First-principles data

SCAN run on AgSbS2 in P2/c, monoclinic, (001) facet, 5.4 Å film finished: ionisation energy = 5.41 eV
HSEsol run on Pd2Se3 in Cmcm, orthorhombic, 2D sheet, 1 layer finished: ionisation energy = 5.57 eV
rVV10 run on Si in C2/m, monoclinic, (110) facet, 10.8 Å film, hydrogen-capped finished: ionisation energy = 5.44 eV
HISS run on TlIO4 in I41/a, tetragonal, (001) facet, 12.6 Å film finished: ionisation energy = 8.74 eV
r2SCAN run on Fr2PdBr6 in Fm-3m, (111) surface, 12.4 Å film finished: ionisation energy = 6.32 eV
GAM run on Mg2Al2S2Se3, neutral point defect V_{Se} (6-fold site) in a sheet, 36-atom cell finished: ionisation energy = 3.12 eV
HSE06 run on Na2CdTiO4 in I-4, (100) surface, 5.1 Å film finished: ionisation energy = 5.88 eV
HSE06 run on Ga4BP4Sb, thin (11-20)-oriented layer, about 8 Å thick (on the ordered crystal's own axes), with As for the outermost P finished: ionisation energy = 5.04 eV
r2SCAN run on SrIn2N2 in P63/mmc, hexagonal, (11-20) facet, 7.0 Å film finished: ionisation energy = 3.33 eV
PBEsol run on K2Ag2GeSe4 in Fddd, orthorhombic, (010) facet, 13.7 Å film finished: ionisation energy = 5.07 eV
r2SCAN run on SrGeV2O8 in C2/m, monoclinic, (100) facet, 8.4 Å film finished: ionisation energy = 6.71 eV
PBEsol run on NaBaAgSnSe4 in I-4, tetragonal, (100) facet, 14.8 Å film finished: ionisation energy = 5.33 eV